Simulation summary

Formula	Space group	Method	Result
Chevrel phase CdMo₆S₈	-	r²SCAN	magnetic moment 0.00 μB per atom
LaAgSi	I41md	GGA-PBEsol	theoretical density 6.63 g/cm^3; total DOS at the Fermi energy 0.85 per eV per atom